## Mg2CdZnO4 (P3m1), at 1.5 GPa
PET-MAD-S 1.6 (machine-learned potential) results
volume: 12.7 Å³ per atom